{"formula": "Hf2MoIn", "sg": "Cmmm", "xc": "HSE03", "calculated energy gap [eV]": 0.00}